With r²SCAN+rVV10, we obtain for P42/mnm RuO2(110) on I41/amd YPO4(110) a shortest interatomic distance across the interface of 2.18 Å and an interfacial dipole of -0.68 eV. Calculations on the NbAu2(10-11)/SiO2(100) [P4_12_12] interface with r²SCAN+rVV10 yield a shortest interatomic distance across the interface of 1.90 Å.